DFT results

We ran r²SCAN+rVV10 on the band of the symmetric C-H stretch of CH3 bonded to In (2 modes per cell) at the reacting site after the step O-SiMe3* + InMe3 → O-InMe2* + SiMe4 (earlier: SiMe3(NMe2) binds at O-H and loses NMe2 as HNMe2) on (101)-oriented alpha-cristobalite SiO2 with 4.9 Q3 Si-OH surface sites per nm² (supercell cross-section 1.6 nm²) (remark: such values missed their lab check in r2SCAN+rVV10; the product may have lower forms) and found that its intensity-weighted mean harmonic frequency is 3031 cm-1, its Morse estimate of the anharmonic vibrational wave number is 2903 cm-1 and its harmonic vibrational frequency upon H-to-D isotopic substitution is 2171 cm-1.
When the band of the bend of SiH bonded to three Si (10 modes per cell) at the reacting site before the step Si-H* + Hf(MeCp)2Me(OMe) → Si-Hf(MeCp)2(OMe)* + CH4 on H-passivated Si(100)-2×1 surface made up of H–Si–Si–H dimers (supercell cross-section 1.2 nm²) is calculated with PBEsol, the intensity-weighted mean harmonic frequency is 582 cm-1.
We ran r²SCAN+rVV10 on the band of the antisymmetric Zn-O stretch of O bonded to Hf and two Zn (one mode per cell) at the reacting site before the step O-HfCl3* + H2O → O-HfCl2(OH)* + HCl (earlier: HfCl4 binds at O-H and loses Cl as HCl) on amorphous InGaZnO4 surface with 6.9 OH groups per nm² (supercell cross-section 1.2 nm²) (remark: such values missed their lab check in r2SCAN+rVV10; one small patch, and a learned potential made the glass; other bonds also changed, which the equation doesn't show) and found that its harmonic frequency is 465 cm-1 and its harmonic vibrational frequency upon H-to-D isotopic substitution is 464 cm-1.